First-principles data

[rev-vdW-DF2] Mg2Pt6B (Fm-3m, cubic), neutral Mg-site vacancy, 36-atom cell, from the pure elements (remark: doubtful: it includes the strain energy of another functional's geometry): defect formation enthalpy ΔHf = 3.6 eV
[r2SCAN+SOC] Tc2P3 (C2/m, monoclinic), (100)-oriented surface, 10.2 Å film (remark: doubtful: it includes the strain energy of another functional's geometry): E_surf = 1.3 J/m^2